Simulation summary

| Compound | Space group | Case | Method | Remark | Formation energy [eV] | experiment |
|---|---|---|---|---|---|---|
| AsK4PZn | R3m, rhombohedral | neutral antisite P on the As sublattice, pure-element reservoirs, 28-atom supercell | DFT (r2SCAN) | - | 0.2 | - |
| CoNiSi4 | Pmmn, orthorhombic | neutral vacancy on the Co sublattice, pure-element reservoirs, 24-atom supercell | DFT (LDA) | doubtful: it includes the strain energy of another functional's geometry | 3.1 | - |
| HfSi8Ti3 | C222, orthorhombic | neutral antisite Ti on the Si sublattice (next to 2 Hf, 9 Si and 3 Ti), pure-element reservoirs, 36-atom supercell | PET-OMAD-S (machine-learned potential) | - | 1.0 | - |
| O3SnSr | Imma, orthorhombic | neutral vacancy on the Sn sublattice, pure-element reservoirs, 30-atom supercell | DFT-PBEsol | - | 11.2 | - |
| GeSi10Sn | Cm, monoclinic | neutral native Ge interstitial, pure-element reservoirs, 36-atom supercell | DFT (LDA) | doubtful: it includes the strain energy of another functional's geometry | 2.8 | - |
| Ge3Sn | P63mc, hexagonal | neutral antisite Sn on the Ge sublattice (next to 1 Ge and 3 Sn), supercell of 32 atoms, under germanium-rich conditions | rSCAN | doubtful: it includes the strain energy of another functional's geometry | 0.3 | - |
| TaVC2 | P4/mmm | neutral Ta vacancy, 32-atom cell, from the pure elements | DFT (r2SCAN) | - | 4.9 | - |
| C | Fd-3m | neutral C vacancy, 54-atom cell, from the pure elements | DFT (r2SCAN) | doubtful: it includes the strain energy of another functional's geometry | 6.4 | C (graphite, P63/mmc): vacancy formation energy 7 eV (for C) |
| Zr2CO | P4/mmm | neutral O interstitial, 32-atom cell, from the pure elements | MACE-MPA-0 (machine-learned potential) | - | -1.8 | - |
| ε-InSe | - | neutral vacancy on the In sublattice (site 2 of 2), supercell of 32 atoms, under indium-rich conditions | PBE+D3(BJ) | - | 2.4 | - |
| AlAs3Ga2 | I-4m2, tetragonal | neutral antisite Ga on the Al sublattice, pure-element reservoirs, 54-atom supercell | SevenNet-l3i5 (machine-learned potential) | - | 0.3 | - |
| Cs2Se | Pnma, orthorhombic | neutral H in an interstitial position, supercell of 24 atoms, under cesium-rich conditions | DFT-PBEsol | - | 1.4 | - |
| AsGa2InSb2 | P3m1, trigonal | neutral antisite As on the Ga sublattice (next to 4 Sb), pure-element reservoirs, 24-atom supercell | PET-MAD-S 1.6 (machine-learned potential) | - | 1.5 | - |
| BrKO3 | R3m, rhombohedral | neutral native Br interstitial, pure-element reservoirs, 45-atom supercell | DFT (LDA) | doubtful: it includes the strain energy of another functional's geometry | 0.6 | - |
| Al2Rh | P4/mmm, tetragonal | neutral N in an interstitial position, supercell of 24 atoms, under aluminum-rich conditions | DFT (LDA) | doubtful: it includes the strain energy of another functional's geometry | -2.0 | - |
| Hf2Pd | Fm-3m, cubic | neutral vacancy on the Pd sublattice, supercell of 24 atoms, under hafnium-rich conditions | MACE-MPA-0 (machine-learned potential) | - | 2.6 | - |